First-principles data

crystal & case & method & remark & result \\
\hline
HfO$_{2}$(001) (monoclinic, clean surface) & surface O atom (bonded to 2 Hf; level with the adsorbate-free surface's top heavy atom) beside intact adsorbed iPrOH, areal coverage of 0.95 per square nanometer & PBEsol ΔSCF on r²SCAN+rVV10 geometries & its lab check passed, but had no case like this; the surface is metastable, as it has a lower form; at best metastable, as a reacted form is lower; a bond of the surface opens & O 1s BE (vs. E$_{vac}$ of the adsorbate-free surface, one-point calibration to experiment) 535.15 eV; O 1s CLS relative to the substrate component -1.03 eV \\
ZrO$_{2}$($\bar{1}$11) (monoclinic, clean surface) & surface O atom (bonded to 3 Zr, and to Hf of the adsorbate; 0.5 Å below the adsorbate-free surface's top heavy atom) beside the adsorbed product of the step Hf(NMe2)3* → Hf(NMe2)2* + NMe2* (earlier: Hf(NMe2)4 dissociates at its bond to NMe2), areal coverage of 0.75 per square nanometer & PBEsol ΔSCF on r²SCAN+rVV10 geometries & its lab check passed, but had no case like this; the product may have lower forms & O 1s BE (vs. E$_{vac}$ of the adsorbate-free surface, one-point calibration to experiment) 536.15 eV; O 1s CLS relative to the substrate component 0.81 eV \\
hydroxylated wurtzite ZnO(10-10), with 3.0 terminal OH, 3.0 bridging OH and 3.0 H2O per nm² & surface O atom (bonded to H and Zn, and to Al of the adsorbate; donating an H bond to O; level with the adsorbate-free surface's top heavy atom) beside the adsorbed product of the step O-H* + AlMe2(OiPr) → O-AlMe(OiPr)* + CH4, coverage 0.75 per nm² & PBEsol ΔSCF on r²SCAN+rVV10 geometries & its lab check passed, but had no case like this; the product may have lower forms & O 1s BE (vs. E$_{vac}$ of the adsorbate-free surface, one-point calibration to experiment) 536.19 eV; O 1s CLS relative to the substrate component 1.14 eV \\
O-covered Mo(110) (0.50 ML, threefold sites, 2×1) & surface O atom (bonded to 3 Mo, and to Ti of the adsorbate; 0.1 Å above the adsorbate-free surface's top heavy atom; one of 2 alike) beside intact adsorbed Ti(NMe2)4, areal coverage of 0.89 per square nanometer & RPBE ΔSCF on r²SCAN+rVV10 geometries & its lab check passed, but had no case like this; at best metastable, as a reacted form is lower & binding energy of the O 1s photoemission line (zero at the Fermi level, calibrated using one measured line) 530.40 eV \\
hydroxyl-covered β-Ga$_{2}$O$_{3}$(010) slab with 5.8 terminal and 5.8 bridging OH per nm² of surface & O atom (in C4H10GaO3; bonded to H and O; donating an H bond to O) of the adsorbed product of the step O-GaEt2* + O3 → O-GaEt(CH2CH2-OOOH)* (earlier: GaEt3 binds at O-H and loses Et as C2H6), areal coverage of 0.73 per square nanometer & r²SCAN ΔSCF on r²SCAN+rVV10 geometries & its lab check passed, but had no case like this; the product may have lower forms; less sure, as electrons probably drifted into a level that the hole pulls down & O 1s BE (vs. E$_{vac}$ of the adsorbate-free surface, one-point calibration to experiment) 538.39 eV; O 1s CLS relative to the substrate component 2.65 eV; relaxation contribution to the O 1s chemical shift with respect to the substrate peak 0.93 eV \\
clean anatase-TiO$_{2}$(101) slab & surface O atom (bonded to 3 Ti, and to Ti of the adsorbate; 0.5 Å below the adsorbate-free surface's top heavy atom) beside the adsorbed product of the step Ti(OiPr)4 → Ti(OiPr)3* + OiPr*, areal coverage of 0.86 per square nanometer & HSE06 ΔSCF on r²SCAN+rVV10 geometries & its lab check passed, but had no case like this; the product may have lower forms & O 1s BE (vs. E$_{vac}$ of the adsorbate-free surface, one-point calibration to experiment) 536.14 eV; O 1s CLS relative to the substrate component 0.49 eV \\
α-cristobalite SiO2(101) with 4.9 single silanols per nm² & O atom (in C2H6O2Sb; bonded to H and Sb; accepting an H bond from O, donating an H bond to O) of the adsorbed product of the step O-Sb(OEt)2* + H2O → O-Sb(OH)(OEt)* + EtOH (earlier: Sb(OEt)3 binds at O-H and loses OEt as EtOH), coverage 0.61 per nm² & HSE06 ΔSCF on r²SCAN+rVV10 geometries & its lab check passed, but had no case like this; the product may have lower forms; less sure, as electrons probably drifted into a level that the hole pulls down & O 1s BE (vs. E$_{vac}$ of the adsorbate-free surface, one-point calibration to experiment) 537.79 eV; O 1s CLS relative to the substrate component -0.16 eV \\
hydroxylated α-Al$_{2}$O$_{3}$ (0001) facet with bridge-bonded OH at a surface concentration of 15.3/nm² & surface O atom (bonded to 2 Al, and to Ni of the adsorbate; accepting an H bond from O; 0.1 Å below the adsorbate-free surface's top heavy atom) beside the adsorbed product of the step O-H* + NiCp2 → O-Ni(C5H5)* + CpH, areal coverage of 0.73 per square nanometer & PBEsol ΔSCF on r²SCAN+rVV10 geometries & its lab check passed, but had no case like this; the product may have lower forms & O 1s BE (vs. E$_{vac}$ of the adsorbate-free surface, one-point calibration to experiment) 533.06 eV; O 1s CLS relative to the substrate component -1.28 eV \\